| Compound | Symmetry | Functional | Enthalpy of formation [eV per atom] |
|---|---|---|---|
| LiInSnO4 | Imma | r²SCAN+rVV10 | -1.97 |
| ZrWO4 | I41/amd | r²SCAN+U | -2.87 |